[transition-state theory on ωB97M(2)//PBE0-D3(BJ)] gas-phase reaction Hf(OMe)4 + H2O → Hf(OH)(OMe)3 + MeOH (remark: not checked against measurements; the saddle lies below the separated products; the reactants first form a complex; the barrier from the reactants' complex may be much higher): log10 of the rate per molecule in s⁻¹ under 100 Pa of the co-reactant (200 °C) = 3.6, log10 of the rate per molecule in s⁻¹ under 100 Pa of the co-reactant (300 °C) = 3.6, log10 of the rate per molecule in s⁻¹ under 100 Pa of the co-reactant (400 °C) = 3.6
[transition-state theory on r2SCAN-D4//PBE0-D3(BJ)] the gas-phase reaction W(OMe)6 + H2O → W(OH)(OMe)5 + MeOH (remark: not checked against measurements; the barrier from the reactants' complex may be much higher): log10 of the rate per molecule in s⁻¹ under 100 Pa of the co-reactant (200 °C) = -4.8, log10 of the rate per molecule in s⁻¹ under 100 Pa of the co-reactant (300 °C) = -3.8, log10 of the rate per molecule in s⁻¹ under 100 Pa of the co-reactant (400 °C) = -3.0
[transition-state theory on CCSD(T)//PBE0-D3(BJ)] gas-phase reaction InMe2(OiPr) + H2O → InMe(OH)(OiPr) + CH4 (remark: not checked against measurements; the barrier from the reactants' complex may be much higher): log10 of the rate per molecule in s⁻¹ under 100 Pa of the co-reactant (200 °C) = -5.2, log10 of the rate per molecule in s⁻¹ under 100 Pa of the co-reactant (300 °C) = -3.9, log10 of the rate per molecule in s⁻¹ under 100 Pa of the co-reactant (400 °C) = -3.0
[transition-state theory on CCSD(T)//PBE0-D3(BJ)] the gas-phase reaction Ru(allyl)2(cod) + H2 → Ru(allyl)H(cod) + propene, cod: 1,5-cyclooctadiene (remark: not checked against measurements; oxidative addition wasn't searched): log10 of the rate per molecule in s⁻¹ under 100 Pa of the co-reactant (200 °C) = -8.2, log10 of the rate per molecule in s⁻¹ under 100 Pa of the co-reactant (300 °C) = -6.0, log10 of the rate per molecule in s⁻¹ under 100 Pa of the co-reactant (400 °C) = -4.4
[transition-state theory on r2SCAN-D4//PBE0-D3(BJ)] gas-phase reaction BH3 + NH3 → BH2(NH2) + H2 (remark: not checked against measurements; the barrier from the reactants' complex may be much higher): log10 of the rate per molecule in s⁻¹ under 100 Pa of the co-reactant (200 °C) = 2.0, log10 of the rate per molecule in s⁻¹ under 100 Pa of the co-reactant (300 °C) = 2.2, log10 of the rate per molecule in s⁻¹ under 100 Pa of the co-reactant (400 °C) = 2.3
[transition-state theory on CCSD(T)//PBE0-D3(BJ)] gas-phase reaction PH3 + H2O → PH2(OH) + H2 (remark: not checked against measurements; the barrier from the reactants' complex may be much higher): log10 of the rate per molecule in s⁻¹ under 100 Pa of the co-reactant (200 °C) = -28.5, log10 of the rate per molecule in s⁻¹ under 100 Pa of the co-reactant (300 °C) = -22.9, log10 of the rate per molecule in s⁻¹ under 100 Pa of the co-reactant (400 °C) = -19.0
[transition-state theory on PBE0-D3(BJ)] gas-phase reaction Bi(OtBu)3 + HF → BiF(OtBu)2 + tBuOH (remark: not checked against measurements; the saddle lies below the separated products; the reactants first form a complex; the barrier from the reactants' complex may be much higher): log10 of the rate per molecule in s⁻¹ under 100 Pa of the co-reactant (200 °C) = 6.7, log10 of the rate per molecule in s⁻¹ under 100 Pa of the co-reactant (300 °C) = 5.9, log10 of the rate per molecule in s⁻¹ under 100 Pa of the co-reactant (400 °C) = 5.3
[transition-state theory on CCSD(T)//PBE0-D3(BJ)] gas-phase reaction TaBr5 + HF → TaFBr4 + HBr (remark: not checked against measurements; the reactants first form a complex; the barrier from the reactants' complex may be much higher): log10 of the rate per molecule in s⁻¹ under 100 Pa of the co-reactant (200 °C) = 2.2, log10 of the rate per molecule in s⁻¹ under 100 Pa of the co-reactant (300 °C) = 2.3, log10 of the rate per molecule in s⁻¹ under 100 Pa of the co-reactant (400 °C) = 2.4